DFT results

1. CO adsorbed on hydroxylated monoclinic ZrO2(-111), with 4.5 bridging OH per nm², coverage 0.75 per nm², intact: RPBE-D3//r²SCAN+rVV10 (remark: not checked against measurements) adsorption energy, negative when adsorption is favourable -0.34 eV
2. 4H-CSi, nitrogen interstitial adjacent to arsenic replacing silicon (N$_{i}$–As$_{Si}$), 4H polytype, 0 charge state, Si site with 4 C neighbors at 1.89–1.90 Å: r²SCAN average partial charge from Bader analysis of 2 carbon atoms 3.8 Å away from the defect center -2.74 e, Bader effective charge of an individual Si atom at a distance of 4.1 Å from the defect center 2.75 e
3. elementary step BHOC(CH$_{3}$)(CHC(CH$_{3}$)(O))(ads) → acac(ads) + BH(ads) on the Mo(321) surface, acac: acetylacetonate: r²SCAN+rVV10//rev-vdW-DF2 (remark: the same calculation in rev-vdW-DF2 missed its lab check) transition-state energy relative to the adsorbed reactant 0.37 eV
4. gaseous Al(iBu), name: isobutylaluminium: ωB97M-V without VV10//ωB97X-D3(BJ) dipole moment 0.97 D
5. gas-phase reaction Mg(NiPr2)2 → MgH(NiPr2) + iPrN=CMe2: CCSD(T)//PBE0-D3(BJ) (remark: not checked against measurements) ΔH$_{rxn}$ at 298 K 135.0 kJ mol⁻¹
6. RhAl/Al$_{0.67}$Sc$_{0.33}$N/RhAl stack in short circuit ((0001)-oriented wurtzite film, Al-terminated (001) electrodes), 8 cation planes thick, ordered alloy with zigzag chains of the rarer cation, CsCl-type RhAl strained to fit the film, abrupt single-domain model, at the interface that the polarization points toward: r²SCAN+rVV10 (remark: not checked against measurements; the electrode is strained by up to 5.3%) area density of Al···Al contacts spanning the film–electrode interface 4.8 per nm², min. Al–Al contact length, film to electrode 2.74 Å, mean Al–Al contact length across the film/electrode interface 2.78 Å, number of contacts per unit area between film Sc and electrode Al atoms 4.8 per nm², shortest Sc(film)–Al(electrode) distance 2.98 Å, ⟨d⟩ of Sc(film)–Al(electrode) contacts 3.08 Å
7. otherwise H-saturated Si(001)(2×1), reaction SiH2CH3* + H* → SiH2* + CH4(g) (elimination from an adsorbed fragment; the group's CH3 leaves with the other site's H) at the two atoms of one dimer (Si-SiH2CH3 and Si-H), surface cell area 2.36 nm²: r²SCAN+rVV10 R(C-H) in the transition-state geometry, new bond 1.21 Å, R(Si-C) in the transition-state geometry, bond broken 2.17 Å, R(Si-H) in the transition-state geometry, bond broken 2.18 Å, lower bound on the TS imaginary frequency 313 cm⁻¹
8. Ag [Fm-3m], free-standing 1.03 nm diameter [110] nanowire, 14 atoms per repeat: PBEsol + non-self-consistent spin-orbit coupling on rescaled r²SCAN geometries N(E$_{F}$) 0.258 states/(eV atom)
9. H-transfer step from adsorbed CH$_{3}$C to the Pt(111) surface, CH$_{3}$C* → CH$_{2}$C* + H*: optB88-vdW//rev-vdW-DF2 (remark: not checked against measurements) surface reaction energy ΔE, each adsorbate in its own cell 0.46 eV
10. gas-phase dissociative electron attachment e⁻ + SiHMeCl2 → SiHCl2 + CH3⁻: B2GP-PLYP-D3(BJ)//ωB97X-D3(BJ) (remark: not checked against measurements) 0 K thermochemical threshold energy 3.92 eV
11. bare Ru(0001), reaction Ru(EtCp)2 → C14H17Ru* + H* (by C-H scission; Ru(EtCp)2 = bis(ethylcyclopentadienyl)ruthenium) at a full inhibitor layer of iodoethane (bound by EtI → C2H4* + I* + ½ H2; 2.5 per nm²), 1.57 nm² cell: r²SCAN+rVV10 (remark: the inhibitors move aside, over an unknown barrier) transition-state C–H distance (reacting atoms) 1.65 Å, transition-state H–Ru distance (reacting atoms) 1.66 Å, transition-state C–Ru distance (reacting atoms) 2.20 Å
12. solid In2(C2H6NO)2(Me)4 (C2H6NO has SMILES CN(C)[O-]), molecular crystal, space group P21/c, 2 formula units per primitive cell, hypothetical packing copied from the Ga analogue: r²SCAN-D4//rev-vdW-DF2 (remark: the same calculation in rev-vdW-DF2 missed its lab check on differences between like compounds; melting and decomposition are ignored; this method overstates metal-organics' vapor pressures, on average over tenfold; the real compound may be bridged, and far less volatile) log10 VP (Pa, 25 °C) 0.2, log10 VP (Pa, 75 °C) 2.6, log10 VP (Pa, 125 °C) 4.4, subl. temp. (VP = 1 mmHg) 336 K